First-principles data

Formula  Symmetry  Case  Functional  Result
RbReO3Cl  P2_1/m, monoclinic  -  r2SCAN meta-GGA  calculated density 4.650 g/cm^3; average distance from each atom to its closest neighbor 2.197 Å; unit-cell edge length a 6.516 Å; lattice parameter b 3.990 Å; c-axis lattice parameter 10.28 Å; conventional unit-cell parameter β 108.4 degrees
RhTeBr  P3m1, trigonal  -  r2SCAN+rVV10  atomic volume 25.2 Å³ per atom
wurtzite CdO  -  uniaxial ε_[11-20] = +2%, ε⊥ = 0  PET-OMat-S (machine-learned potential)  total energy per atom referenced to zero strain 2.538 meV per atom; σ (uniaxial, tension positive) 2.383 GPa
H4NI phase III  -  -  r2SCAN+D3(BJ)  atomic volume 13.2 Å³ per atom
Ga4Al3Sb3As4  Imm2, orthorhombic  -  r2SCAN meta-GGA  electron effective mass m* 0.08 m_0
MgPt2Al  P4/mmm, tetragonal  -  r2SCAN meta-GGA  electronic density of states near the Fermi level (within about 0.2 eV) 0.267 states/eV per atom; average Fermi velocity 7.742 10⁵ m/s; shear modulus (VRH average) 70.00 GPa; Hill-averaged Young's modulus 183.5 GPa; c11 255.9 GPa; c12 101.5 GPa
Ru4FeAl3  P4/mmm, tetragonal  under uniaxial strain of -2.25% in the [001] direction  PET-OMat-S (machine-learned potential)  total energy per atom referenced to zero strain 4.207 meV per atom; σ (uniaxial, tension positive) -4.611 GPa
Mn2Fe3Co5  P4/mmm  at 3 GPa  DFT (PBEsol)  unit-cell edge length a 2.419 Å; c-axis lattice parameter 17.21 Å; calculated density 9.437 g/cm^3; average distance from each atom to its closest neighbor 2.405 Å; shortest bond length from Co to its first coordination sphere 2.393 Å; distance from Co to its farthest first-shell neighbor 2.459 Å